First-principles data

## a-HfO$_{2}$ (6.7 OH/nm²), reaction O-ZrCl3* + H2O → O-ZrCl2(OH)* + HCl (co-reactant's ligand exchange; following O-H* + ZrCl4 → O-ZrCl3* + HCl; the grafted Zr is bonded to one O and one OH of the surface), 1.19 nm² cell
rev-vdW-DF2//r²SCAN+rVV10 results
remark: not checked against measurements; includes a rearrangement of the surface; one patch of a glass that a learned potential made
ΔE$_{ads}$ of the pre-reaction complex (negative when bound): -0.98 eV

## orthorhombic Sb2Se3 in Pnma, interstitial Ru
DFT-HSE06 results
minimum Ru–Sb interatomic distance in charge state +3: 2.50 Å
minimum Ru–Sb interatomic distance in charge state +2: 2.48 Å
minimum Ru–Se interatomic distance in charge state -2: 2.52 Å

## oxygen vacancy (V_O) close to the interface between amorphous HfO$_{2}$ and amorphous In$_{2}$O$_{3}$, 0.6 Å into the amorphous In2O3 from interface 1
TASK results
remark: one site in one model; one charge is only metastable; the glass itself may hold the carrier; includes a wider rearrangement of the stack; a lower structure may be missing; the same calculation in HSE06 missed its lab check
+2/+1 CTL referenced to the VBM of amorphous In$_{2}$O$_{3}$: 2.65 eV

## 4H-SiC in P63mc, interstitial C next to interstitial H, net spin 1 μB at charge 0 and 0 μB at charge -1, in a metastable form at charge -1
HSE06 + one-dimensional multiphonon theory results
remark: such values missed their lab check badly, and real capture can be far faster
electron-capture cross section of the 0 charge state at 300 K, direct multiphonon process: 6.3e-16 cm²
electron-capture cross section of the 0 charge state at 150 K, direct multiphonon process: 8.8e-16 cm²
electron-capture cross section of the 0 charge state at 450 K, direct multiphonon process: 5.2e-16 cm²
electron capture coefficient C$_{n}$ at 300 K by direct multiphonon capture, initial charge state 0: 1.2e-08 cm³/s
activation energy of the electron capture cross-section near 300 K, charge state 0: -0.01 eV